* NbCo2Zn in Fm-3m, cubic, under biaxial strain of -1.2% in the (001) plane: HSE06 hybrid DFT density of states within about 0.2 eV of the Fermi level 0.378 states/eV per atom, spin polarisation near the Fermi level -40.87 %, largest spin moment on one atom 1.861 μB